DFT results

compound & symmetry & case & functional & remark & density of states within about 0.2 eV of the Fermi energy [states/eV per atom] \\
\hline
(111) cubic Au$_{3}$Li surface & Pm-3m, no. 221 & 9.2 Å thick & PBEsol & doubtful & 0.264 \\